{"formula": "AlSb", "sg": "F-43m", "case": "-1% uniaxial strain along [111]", "xc": "r²SCAN", "remark": "doubtful: the k-points may have missed a band edge, or a crossing of bands", "conduction-band effective mass [mₑ]": 0.34, "experimental value": "unstrained AlSb (F-43m): electron mass 0.39 m_e (300 K)"}
{"formula": "ZrSiC2", "sg": "P63mc", "xc": "rVV10", "conduction-band effective mass [mₑ]": 0.24}
{"formula": "WTeMoO9", "sg": "P3m1, no. 156", "case": "strained +4.5% in shear between [0001] and [1-100]", "xc": "GGA-PBEsol", "remark": "doubtful", "conduction-band effective mass [mₑ]": 0.87}
{"formula": "TaNbO5", "sg": "Pmm2, no. 25", "case": "(001) biaxial strain, ε_∥ = +2%, ε_⊥ = 0", "xc": "GGA-PBE", "conduction-band effective mass [mₑ]": 0.57}
{"formula": "InAl2P2As", "sg": "P3m1, no. 156", "xc": "GGA-PBE", "conduction-band effective mass [mₑ]": 0.36}
{"formula": "3R-copper indium oxide", "xc": "PBE+D3(BJ)", "conduction-band effective mass [mₑ]": 0.48}
{"formula": "YSeH", "sg": "P-6m2", "case": "+0.5% biaxial strain in the (0001) plane", "xc": "GGA-PBE", "conduction-band effective mass [mₑ]": 0.27}
{"formula": "WMo3S8", "sg": "Pmm2", "xc": "r²SCAN", "remark": "doubtful", "conduction-band effective mass [mₑ]": 0.70}
{"formula": "B2Al3P2As3", "sg": "Imm2", "xc": "GGA-PBEsol", "conduction-band effective mass [mₑ]": 0.34}
{"formula": "MoCrS2Se2", "sg": "P3m1, no. 156", "case": "(0001) biaxial strain, ε = -2.4%", "xc": "rev-vdW-DF2", "conduction-band effective mass [mₑ]": 1.50}
{"formula": "SbFeO3", "sg": "R3m", "case": "+0.75% uniaxial strain along [0001]", "xc": "r²SCAN", "conduction-band effective mass [mₑ]": 2.84}
{"formula": "Sr2PbSnO6", "sg": "I4/m, no. 87", "case": "at a pressure of 6 GPa", "xc": "GGA-PBE", "conduction-band effective mass [mₑ]": 0.28}
{"formula": "BiSb5Se9", "case": "two-dimensional structure, +1.6% in-plane uniaxial strain perpendicular to the shortest lattice vector", "xc": "GGA-PBEsol", "conduction-band effective mass [mₑ]": 0.11}
{"formula": "InGa3Al2P6", "sg": "Cm", "xc": "r²SCAN", "remark": "doubtful", "conduction-band effective mass [mₑ]": 0.24}
{"formula": "pyrochlore lead pyrotantalate", "sg": "Fd-3m, no. 227", "case": "at a pressure of 3 GPa", "xc": "GGA-PBE", "conduction-band effective mass [mₑ]": 1.02}
{"formula": "KLaTi2O6", "sg": "P4/mmm", "case": "+1.5% biaxial strain in the (100) plane", "xc": "DFT-LDA", "remark": "doubtful", "conduction-band effective mass [mₑ]": 0.59}
{"formula": "Mg2ZrTiO6", "sg": "P4/mmm, no. 123", "xc": "r²SCAN+rVV10", "conduction-band effective mass [mₑ]": 0.32}
{"formula": "YTaO4 (yttrium tantalate)", "sg": "P-4m2, no. 115", "xc": "MS2", "remark": "doubtful", "conduction-band effective mass [mₑ]": 0.70}
{"formula": "In3AlN4", "sg": "Pm", "case": "+1% uniaxial strain along [100]", "xc": "DFT-LDA", "conduction-band effective mass [mₑ]": 0.07}
{"formula": "BaTiO3 (barium titanium oxide)", "sg": "Amm2, no. 38", "case": "(010) biaxial strain, ε = +1.5%", "xc": "GLLB-SC", "conduction-band effective mass [mₑ]": 0.94, "experimental value": "BaTiO3 (P4mm): electron mass 6.5 m_e (n-type)"}
{"formula": "LiAgF4", "sg": "P21/c, no. 14", "xc": "PBE+D3(BJ)", "remark": "doubtful", "conduction-band effective mass [mₑ]": 3.32}
{"formula": "ZrGeSi4N8", "sg": "Pm, no. 6", "xc": "DFT-LDA", "conduction-band effective mass [mₑ]": 0.78}
{"formula": "SnSe2", "case": "sheet, +6% biaxial strain in its plane", "xc": "optB88-vdW", "conduction-band effective mass [mₑ]": 0.39}
{"formula": "GeZrO4", "sg": "Cmmm, no. 65", "xc": "r²SCAN", "conduction-band effective mass [mₑ]": 0.40}
{"formula": "InGaTe2", "case": "sheet", "xc": "rSCAN", "conduction-band effective mass [mₑ]": 0.30}
{"formula": "Be2Zn3S3Se2", "sg": "R3m, no. 160", "xc": "GGA-PBEsol", "conduction-band effective mass [mₑ]": 0.21}
{"formula": "ordered In0.2Al0.8P", "sg": "R3m, no. 160", "case": "-3% uniaxial deformation along [0001], cell otherwise fixed", "xc": "SCAN", "conduction-band effective mass [mₑ]": 0.34}
{"formula": "ordered In0.5Al0.5N", "sg": "P3m1, no. 156", "case": "constrained to the GaAlN2 lattice", "xc": "GGA-PBE", "conduction-band effective mass [mₑ]": 0.22}
{"formula": "MgF2", "sg": "Pbcn", "xc": "PBE+D3(BJ)", "conduction-band effective mass [mₑ]": 0.52}
{"formula": "ZrSnS4", "case": "two-dimensional structure", "xc": "WC", "remark": "doubtful: the gap is so narrow that the bands may be inverted", "conduction-band effective mass [mₑ]": 0.37}
{"formula": "periclase (magnesia)", "case": "(001) biaxial strain, ε = -0.8%", "xc": "r²SCAN", "conduction-band effective mass [mₑ]": 0.35}
{"formula": "BaSnTi2O6", "sg": "P4mm", "xc": "PBEsol+U", "conduction-band effective mass [mₑ]": 0.96}